- gamma-eucryptite (LiAlSiO4) (space group Pc, No. 7), at 600 K: DFT-r2SCAN κL,a 3.5 W/mK, phonon thermal conductivity along b 4.7 W/mK, c-axis lattice thermal conductivity 3.9 W/mK
- hexagonal Ba3MgRh2O9 (space group P63/mmc, No. 194), at 300 K: DFT-r2SCAN κL,a 3.7 W/mK, phonon thermal conductivity along b 3.7 W/mK, c-axis lattice thermal conductivity 3.8 W/mK
- rhombohedral MgNi4O8 (space group R-3m, No. 166), at 600 K: r2SCAN+U lattice thermal conductivity 13 W/mK, isotopically pure lattice thermal conductivity 14 W/mK, phonon thermal conductivity κph in grains of size 100 nm 9.1 W/mK, lattice contribution to the thermal diffusivity 3.7 mm²/s, isochoric volumetric heat capacity 3.63 MJ/(m³ K), heat-capacity-weighted anharmonic linewidth-to-frequency ratio in percent 1.3
- gamma-PdCl2, at 600 K: r2SCAN+rVV10 κL,a 1.0 W/mK, phonon thermal conductivity along b 1.7 W/mK, c-axis lattice thermal conductivity 4.6 W/mK
- monoclinic MoAl3 (space group C2/m, No. 12), at 300 K: DFT-r2SCAN (remark: metallic, and in good metals electrons carry most of the heat; the lattice part leaves out scattering by electrons, so may be too high) κL,a 11 W/mK, phonon thermal conductivity along b 14 W/mK, c-axis lattice thermal conductivity 11 W/mK
- rhombohedral Cm6HfO12 (space group R-3, No. 148), at 300 K: DFT-r2SCAN κL,a 5.5 W/mK, phonon thermal conductivity along b 5.5 W/mK, c-axis lattice thermal conductivity 5.7 W/mK
- orthorhombic MgSeO3 (space group Pnma, No. 62), at 300 K: DFT-r2SCAN lattice thermal conductivity 6.2 W/mK, isotopically pure lattice thermal conductivity 6.3 W/mK, phonon thermal conductivity κph in grains of size 100 nm 4.6 W/mK, lattice contribution to the thermal diffusivity 2.2 mm²/s, isochoric volumetric heat capacity 2.75 MJ/(m³ K), heat-capacity-weighted anharmonic linewidth-to-frequency ratio in percent 1.8
- orthorhombic MgCd2O3 (space group Cmc21, No. 36), at 300 K: DFT-r2SCAN κL,a 6.8 W/mK, phonon thermal conductivity along b 8.4 W/mK, c-axis lattice thermal conductivity 11 W/mK